Formula & Space group & System & Functional & Remark & Result \\
\hline
hydrogen interstitial (H_i) in a-In-Ga-Zn-O with In:Ga:Zn = 10:1:1 & - & mean over 10 sites with 3 In around the hydroxyl's O, Fermi level at the conduction band minimum, against ½H2 & HSE06 & a learned potential made the glass; not checked against measurements & defect formation energy, q = +1 -1.15 eV \\
a shorted capacitor of polar (Pca21) Hf0.5Zr0.5O2 (111) between Rh(111) electrodes & - & 6 cation planes thick, ordered alloy, fcc Rh strained to fit the film, abrupt single-domain model, polarization counted from cubic fluorite, with 1/2 N added for each outermost cation at its top interface & RPBE on r2SCAN+rVV10 geometries & not checked against measurements; such voltages were far off in lab checks, mostly with the wrong sign & built-in voltage V$_{bi}$ (top minus bottom electron barrier, D = 0) 0.35 V \\
HfO$_{2}$ & Pca2$_{1}$ & ($\mathrm{V_{O}}$ + $\mathrm{Sr_{Hf}}$) complex, charge +1, spin 1/2, on the O site with 3 Hf at a mean 2.10 Å, about C1 symmetry, nucleus: Sr with 7 O at 2.30 to 2.72 Å, part of the defect, 2.67 Å from the atom with the most spin & r2SCAN on HSE06 geometries & this charge is never the stable one; the electron may be partly the host's own; the isotropic part lacks core polarization & isotropic hyperfine interaction constant A$_{iso}$ for ⁸⁷Sr -2.96 MHz; b(⁸⁷Sr) (hyperfine convention A∥ = a + 2b) -1.68 MHz \\
hexagonal GaN & - & ($\mathrm{Ca_{Ga}}$ + $\mathrm{Al_{Ga}}$) complex, charge 0, spin 1/2, about C1 symmetry, nucleus: Ga with 4 N at 1.92 to 1.96 Å, 1.96 Å from the atom with the most spin & PBEsol on HSE06 geometries & - & ⁶⁹Ga quadrupolar coupling constant C$_{Q}$ 13.7 MHz; integrated spin magnetization in the atom's Voronoi volume -0.002 electrons \\
thermal ALD Mo$_{2}$N from MoI$_{4}$ + N$_{2}$H$_{4}$ (in that order) on Mo/N-terminated β-Mo$_{2}$N(001) & - & doses: 10 Pa for 2 s then 100 Pa for 10 s, with 5 s purges & a mean-field microkinetic model on RPBE//rev-vdW-DF2 (worse than guessing on published processes) & this model missed its lab check; the model lacks some of a nitride's states, so a lack of growth may be false; growth from the precursor alone may be false; saturation is unsure, as dense layers rebuild the surface; no growth of Mo2N; that may be false, as this functional puts deposition too far uphill & net Mo GPC at 100 °C 0.00 atoms/nm²; net N GPC at 100 °C 0.00 atoms/nm²; net Mo GPC at 200 °C 0.052 atoms/nm²; net N GPC at 200 °C 0.052 atoms/nm² \\
amorphous In-Ga-Zn oxide (In:Ga:Zn = 4:1:1) & - & O atom (bonded to 2 In and 2 Zn; to 2 In, 1 Ga and 1 Zn without the defect; 2.80 Å from the defect) at an O vacancy with one H 3.6 Å away (charge -1; as H on metal; the missing O was bonded to 2 In, 1 Ga and 1 Zn; the metals nearest to the vacant site are Zn at 1.8 Å, In at 1.8 Å, Zn at 2.5 Å, In at 2.7 Å and In at 3.5 Å) & r2SCAN & such values missed their lab check; a learned potential made the glass; it may ionize in a larger cell; metals trap two of the electrons, and in HSE06 such forms are almost never as stable as charge +1 & ¹⁷O quadrupole coupling C_Q (eQV_zz/h) 2.96 MHz; η$_{Q}$ 0.76 \\
C & Fd-3m & decohesion at a (111) layer of interstitial lithium atoms, 4.56 Li per nm² or 1 per 4 primitive cells of the plane, neutral cell, cut between atomic planes 1.54 Å apart & r2SCAN & - & decohesion stress at 2.2 Å opening without atomic relaxation 3.88 GPa \\
reaction NiCp(NO)* → Ni(Cp)* + NO* on Ni-terminated δ-Ni2Si(100) (axes b < a < c) precovered with 2.9 N(CH3)2 per nm² & - & 1.05 nm² cell & rev-vdW-DF2 & this method missed its lab check on clean surfaces' barriers; the barrier may be too high, as the path starts above the reactants' lowest state; the layer rearranges into a higher form than its reference, and a lower one may exist & E$_{TS}$ relative to the gas-phase reactant -1.54 eV; ΔE$_{a}$,app (covered − clean), with gas-phase reference states 0.79 eV \\
Zn diffusion along the symmetrical [1-10] tilt boundary (Σ = 3, (111) boundary plane) in face-centred cubic Rh & - & - & PBEsol & the same calculation in r2SCAN missed its lab check & E$_{segr}$ vs the solute in its ground-state site in bulk Rh (<0 = bound) -0.11 eV \\
HCl-covered hexagonal La$_{2}$O$_{3}$(0001) (7.5 HCl per nm², starting from the bare surface) & - & removal of one surface atom as H2O(g), 1.20 nm² cell & r2SCAN+rVV10 & not checked against measurements; a rebuilt layer, which a real surface needn't reach; an upper bound & lowest-energy removal cost among the sites examined, any ligands taken off the surface 1.88 eV \\
Ge(100)-(2×1) surface with one OH and one H per dimer (all OH on the same side of the dimer row) & - & etch step (*Ge)2(*GeH)Ge(OH) + HF(g) + HF(g) → (*Ge)(*GeH)GeF(OH) + *GeH + HF(g) (HF breaking the Ge-Ge back bond, with a second HF as the proton's relay), at the Ge that starts bonded to O at 1.80, Ge at 2.44, Ge at 2.45 and Ge at 2.52 Å, whose 2.44 Å bond breaks, 1.28 nm² cell & HSE06-D3(BJ)//r2SCAN+rVV10 & its k-points omit Γ, so the gap may be too wide & computed band gap of the thin slab before the reaction step, including surface states 1.77 eV; pre-reaction highest occupied energy level of the slab with respect to vacuum -5.31 eV; pre-reaction lowest unoccupied energy level of the slab with respect to vacuum -3.54 eV; computed gap between the highest occupied and lowest unoccupied levels of the thin slab, surface states included, after the step and loss of any gaseous product 1.79 eV; vacuum-aligned highest occupied level of the product slab, free of gaseous products -5.67 eV; vacuum-referenced energy of the slab's lowest unoccupied state after reaction and desorption of any volatile product -3.89 eV \\
α-cristobalite SiO$_{2}$(101) surface with 4.9 single silanol groups per nm² & - & gain peak (mostly the O-H stretch of weakly hydrogen-bonded OH bonded to Si; the higher in wavenumber of 2 such) in the infrared difference spectrum (after less before, reacting groups only, field normal to the surface, 20 cm-1 line width) of the step In-O-H* + HfCl4 → In-O-HfCl3* + HCl (earlier: InMe3 binds at O-H and loses Me as CH4, then H2O replaces the grafted group's Me with OH, releasing CH4 (twice)), 1.6 nm² cell & r2SCAN+rVV10 & not checked against measurements; the product may have lower forms & ΔI$_{IR}$ gained per cell (equal-height single line) 17 km/mol \\
Pd diffusion along the coincidence interface of Ir(111) with O-terminated α-quartz SiO2(0001) & - & matched at 13:4 surface cells, rotated by 13.9°, SiO2 strained by -0.4% and -0.4% & r2SCAN & this method missed its lab check; an idealized interface & E$_{segr}$ vs the solute in its ground-state site in bulk Ir (<0 = bound) -0.92 eV \\
O adsorbed on Si-terminated Mo$_{3}$Si(110) & - & the most weakly bound atom of an adsorbed layer of 10.3 O atoms/nm² (7 per cell), with the others left on the surface, most stable site & rev-vdW-DF2 & - & maximum host-atom displacement induced by all O atoms in the cell 0.24 Å; lattice distortion energy of the host per cell, induced by all O atoms together 0.99 eV \\
Ni3Sn4 & C2/m & - & PBEsol & not checked against measurements & specific Sharvin conductance, (111) plane 0.577 ×10¹⁵ S/m²; average Sharvin conductance per unit area over all plane orientations 0.542 ×10¹⁵ S/m² \\
non-crystalline In$_{2}$O$_{3}$ & - & In atom (bonded to 5 O and 1 H; to 5 O without the defect; 2.18 Å from the defect) at an O vacancy with one H 2.5 Å away (charge -1; as H on metal; the missing O was bonded to 3 In; the metals nearest to the vacant site are In at 1.7 Å, In at 2.0 Å, In at 2.5 Å, In at 3.3 Å and In at 4.0 Å) & HSE06 on r2SCAN geometries & such values missed their lab check, which had only other elements; a learned potential made the glass; it may ionize in a larger cell; metals trap two of the electrons, and in HSE06 such forms are almost never as stable as charge +1 & ¹¹⁵In C_Q -139 MHz \\